Simulation summary

- α-cristobalite SiO2(101) with 4.9 single silanols per nm², band of the O-H stretch of hydrogen-bonded OH bonded to Si (mixed with the O-H stretch of weakly hydrogen-bonded OH bonded to Hf and Si; the higher in wavenumber of 2 such; one mode per cell) at the reacting site after the step O-HfCl3* + glycol → O-HfCl2(OCH2CH2OH)* + HCl (earlier: HfCl4 binds at O-H and loses Cl as HCl), 1.6 nm² cell: r2SCAN+rVV10 (remark: not checked against measurements; the product may have lower forms) IR intensity per cell with the field normal to the surface 160 km/mol
- a-InGaZnO4 terminated by OH at an areal density of 6.9 nm⁻², band of the O-H stretch of hydrogen-bonded OH bonded to two Zn (one mode per cell) at the reacting site after the step O-SiH3* + H2O → O-SiH2(OH)* + H2 (earlier: SiH3(NiPr2) binds at O-H and loses NiPr2 as HNiPr2), supercell cross-section 1.2 nm²: r2SCAN+rVV10 (remark: not checked against measurements; one small patch, and a learned potential made the glass; the product may have lower forms) IR intensity per cell with the field normal to the surface 49 km/mol
- hydroxylated m-HfO2(-111) surface (OH coverage: 2.3 nm⁻² terminal, 2.3 nm⁻² bridging), band of the O-H stretch of OH bonded to Mo (one mode per cell) at the reacting site after the step O-MoO2Cl* + H2O → O-MoO2(OH)* + HCl (earlier: MoO2Cl2 binds at O-H and loses Cl as HCl), supercell cross-section 1.3 nm²: rev-vdW-DF2 (remark: not checked against measurements; the product may have lower forms) IR intensity per cell with the field normal to the surface 120 km/mol
- (0001) surface of β-Si3N4 bearing 6.0 NH2 and 6.0 NH per square nanometer, band of the scissor of NH2 bonded to Hf and Si (2 modes per cell) at the reacting site after the step N-H* + N-Hf(NH2)3* → (N)2Hf(NH2)2* + NH3 (earlier: HfCl4 binds at N-H and loses Cl as HCl, then NH3 replaces the grafted group's Cl with NH2, releasing HCl (three times)), supercell cross-section 1.5 nm²: r2SCAN+rVV10 (remark: not checked against measurements; the product may have lower forms) IR intensity per cell with the field normal to the surface 10 km/mol
- Si(001)-2×1 with adsorbed H on all spectator sites, band of the Ge-H stretch of GeH2 bonded to two Si (the higher in wavenumber of 2 such; one mode per cell) at the reacting site before the step Cl* + H* → HCl(g) (with both atoms from the first of two neighbouring top atoms that aren't dimerised (SiH-Cl and GeH-H); each site atom also has an outer H), supercell cross-section 2.4 nm²: rev-vdW-DF2 (remark: not checked against measurements) IR intensity per cell with the field normal to the surface 4.3 km/mol
- hydroxylated α-Al2O3(0001), with 15.3 bridging OH per nm², band of the bend of OH bonded to two Al (mixed with the rock of CH3 bonded to Si; the lower in wavenumber of 2 such; 6 modes per cell) at the reacting site before the step O-SiMe3* + TiCl4 → O-TiCl3* + SiMe3Cl (earlier: SiMe3(NMe2) binds at O-H and loses NMe2 as HNMe2), 1.4 nm² cell: rev-vdW-DF2 (remark: not checked against measurements) IR intensity per cell with the field normal to the surface 76 km/mol
- Si0.5Ge0.5(100) in which the dimer Si carries OH and the dimer Ge carries H, alternating sides along the row, band of the Ge-H stretch of GeH bonded to Ge and two Si (one mode per cell) at the reacting site before the step O-H* + MoO2Cl2 → O-MoO2Cl* + HCl, supercell cross-section 1.2 nm²: rev-vdW-DF2 (remark: not checked against measurements; one random arrangement of the alloy) IR intensity per cell with the field normal to the surface 25 km/mol
- bare Ge(100), with buckled dimers (p(2×2)), band of the C-C stretch of CH3 bonded to C (mixed with the N-C stretch of CH3 bonded to N; the 2nd highest in wavenumber of 3 such; 2 modes per cell) at the reacting site after the step Hf(NEtMe)4 → Hf(NEtMe)3* + NEtMe*, 1.3 nm² cell: DFT (PBEsol) (remark: not checked against measurements; another conformer than in r2SCAN+rVV10; the product may have lower forms) IR intensity per cell with the field normal to the surface 25 km/mol